Task: estimate the r²SCAN+rVV10 result for Ru substituting for Ir (site 2 of 2) in Zr4MoIr3 [I4/mmm] (1 in 12) (remark: doubtful: it includes the strain energy of another functional's geometry).
Answer: energy of substitution 0.42 eV

Task: estimate the HSE12s result for Zr<sub>2</sub>CoNi<sub>3</sub>Ge<sub>3</sub> [#38].
Answer: atomic volume 14.0 Å³ per atom

Task: estimate the LDA result for the YNbAsO(100) surface [#129] (thickness t = 9.8 Å).
Answer: average DOS within approximately ±0.2 eV of the Fermi level 0.464 states/eV per atom

Q: What does EAM (force field) give for the (001) surface of Pt7Ag4 [C2/m] (13.4 Å film)?
A: The surface energy σ is 2.47 J m⁻².